First-principles data

compound & symmetry & case & method & ¹³C isotropic hyperfine parameter a_iso [MHz] & b(¹³C) (where A∥ = a + 2b) [MHz] & net unpaired spin inside the atomic Voronoi polyhedron [electrons] \\
\hline
C & Fd-3m & substitutional Cu atom, charge -1, spin 1, about C2v symmetry, nucleus: C with 4 C at 1.53 to 1.55 Å, 3.93 Å from the atom with the most spin, mean of 2 alike & DD-PBE0 on HSE06 geometries & 13.3 & 1.88 & 0.028 \\